## SiH3CH3* → CH3* + SiH3* on the Ni/Si-terminated NiSi(111) surface with 0.6 iPr-dad nm⁻² preadsorbed, 1.54 nm² cell, iPr-dad: 1,4-diisopropyl-1,4-diazabutadiene
rev-vdW-DF2 results
remark: not checked against measurements; an adsorbed state may be short-lived
reaction energy at infinite separation of the adsorbed species: -1.21 eV